First-principles data

[TPSS] Hf2SnS5Se [Cm] (remark: doubtful: it includes the strain energy of another functional's geometry): ΔHf = -1.15 eV atom⁻¹
[HSE06] Li2AgAsS4 [I-42m]: ΔHf = -0.68 eV atom⁻¹
[PET-OMAD-S+D3(BJ) (machine-learned potential)] W3Mo2S10 [Cm]: ΔHf = -1.06 eV atom⁻¹
[PBEsol] Hf3V3Ag4 [Amm2]: ΔHf = 0.03 eV atom⁻¹
[SevenNet-0 (machine-learned potential)] MgCr5Te6Se2 [R3m]: ΔHf = -0.38 eV atom⁻¹
[r²SCAN] Y3AgPd8Bi4 [I4/mmm]: ΔHf = -0.52 eV atom⁻¹
[WC] Mg2Mo3O8 [P63mc] (remark: doubtful: it includes the strain energy of another functional's geometry): ΔHf = -2.32 eV atom⁻¹
[PBEsol] Hf6FeSn2 [P-62m]: ΔHf = -0.39 eV atom⁻¹
[r²SCAN] BaPtZn [P63/mmc]: ΔHf = -0.73 eV atom⁻¹
[PBEsol] Cu8Te3SeS4 [P1]: ΔHf = -0.04 eV atom⁻¹
[SCAN] YScCu2O2TeSe [Imm2] (remark: doubtful: it includes the strain energy of another functional's geometry): ΔHf = -2.02 eV atom⁻¹
[r²SCAN] Ba2CaPbSe4 [P2/m]: ΔHf = -1.91 eV atom⁻¹